Simulation summary

clean amorphous InGaZnO4, surface Zn atom (bonded to 3 O, and to Cl of the adsorbate; 1.5 Å below the adsorbate-free surface's top heavy atom) beside reacted Cl2 (split into Cl (on Zn) and Cl (on O and Zn)), θ = 0.86 nm⁻²; r2SCAN ΔSCF on r2SCAN+rVV10 geometries (remark: its lab check passed, but had no case like this; one small patch, and a learned potential made the glass; other products may be lower); EB(Zn 2p3/2) − EB(substrate Zn 2p3/2) 0.33 eV; Zn 2p3/2 XPS shift due to initial-state effects, measured from the substrate's own peak 0.22 eV; final-state term of ΔEB(Zn 2p3/2) relative to the substrate peak 0.11 eV